Computed values

Within TASK, a near-interface O vacancy complexed with 2 H atoms at Al₂O₃/GaN(0001) (amorphous Al₂O₃ on GaN(0001) (Ga face), interface no. 1, 4.8 Å from the interface into the Al₂O₃) (remark: one site in one model; shallow levels aren't counted; the passivant doesn't stay bonded at the defect; a nearby site is lower; a lower state of another sort isn't counted) is found to have a stable charge state at the VBM of GaN of 4 e and an equilibrium charge state with EF at the conduction band edge of GaN of 0.00 e.
substitutional Ga on the Si site near the interface of Si₃N₄ on the polar faces of GaN (5.0 Å into the amorphous Si3N4 from interface 2, the N face, (000-1), of GaN against Si3N4, at a site bonded to 4 N) was studied in HISS (remark: one site in one model; shallow levels aren't counted), where its stable charge state at the VBM of GaN equals 1 e and its equilibrium charge state with EF at the conduction band edge of GaN equals -1 e.